First-principles data

1. S substituting for Ni at the metastable form of the coincidence interface of Si-terminated NiSi2(111) with O-terminated α-quartz SiO2(0001), most stable site, one solute atom per 0.88 nm², matched at 7:4 surface cells, rotated by 19.1°, SiO2 strained by 2.4% and 2.4%: r²SCAN (remark: an idealized interface, with no sites tried inside the SiO2; the partner has distorted; the clean interface may be only metastable) shortest S-Si distance from the solute 2.15 angstrom, shortest S-Ni distance from the solute 2.16 angstrom, shortest S-O distance from the solute 2.81 angstrom, Bader charge of the S solute -1.01 e, S solute Voronoi volume 18.4 Å³